Ru2NiAl3 (P4/mmm); r²SCAN; lowest zone-center optical phonon frequency (negative if imaginary): 126.8 cm-1
In7PAs6 (R3m), +2% uniaxial strain along [11-20], other dimensions held; r²SCAN; lowest zone-center optical phonon frequency (negative if imaginary): 26.09 cm-1
Ba4Ge3O10 (I4/mmm); GGA-PBEsol; lowest zone-center optical phonon frequency (negative if imaginary): 64.68 cm-1
MoAu5 (Cmmm); SevenNet-0 (machine-learned potential) (remark: not the ground state); lowest zone-center optical phonon frequency (negative if imaginary): 26.99 cm-1
Ta4V2C3 (P3m1); PET-OMAD-S (machine-learned potential); lowest zone-center optical phonon frequency (negative if imaginary): 45.27 cm-1
Zn2Si (Fm-3m), +2% biaxial strain in the (001) plane, other dimensions held; HSE12s; lowest zone-center optical phonon frequency (negative if imaginary): 126.5 cm-1
AuSn2Sb (R-3m), +1% biaxial strain in the (0001) plane; PET-OMAD-S (machine-learned potential); lowest zone-center optical phonon frequency (negative if imaginary): 68.22 cm-1
Zn2TiSnO6 (R3), on the lattice of Zn2HfSnO6; HSE; lowest zone-center optical phonon frequency (negative if imaginary): 67.76 cm-1
ZrMoN (P4/nmm), at 12 GPa; r²SCAN; lowest zone-center optical phonon frequency (negative if imaginary): 141.9 cm-1
GeAsSe (Pnna), +1.5% biaxial strain in the (001) plane; r2SCAN+D3(BJ); lowest zone-center optical phonon frequency (negative if imaginary): 26.14 cm-1
MgNb2Ru3 (P4/mmm); PET-OMat-S (machine-learned potential); lowest zone-center optical phonon frequency (negative if imaginary): 89.50 cm-1
AlB2-type HfB2 (P6/mmm), +2.25% biaxial strain in the (10-10) plane; GGA-PBEsol; lowest zone-center optical phonon frequency (negative if imaginary): 412.6 cm-1
SrMg2SbBi (P3m1); LDA; lowest zone-center optical phonon frequency (negative if imaginary): 65.76 cm-1
MnAlSi (I4/mmm); HSE; lowest zone-center optical phonon frequency (negative if imaginary): 132.3 cm-1
MgZn2As2 (P-3m1); HSE; lowest zone-center optical phonon frequency (negative if imaginary): 78.86 cm-1
ZnAlSbTe (R3m); GGA-PBEsol; lowest zone-center optical phonon frequency (negative if imaginary): 43.80 cm-1